Within AM05, NaHClF [Pmn2₁, #31] is found to have an energy of mixing from NaHF2 and NaHCl2 in the Pnnm structure of 14.83 meV/atom.